AgCl₆Cs₃Rb₂ [C2/m] by DFT-HSE06 -> computed smallest direct band-gap energy E_g,dir 4.70 eV, computed band gap with SOC 4.67 eV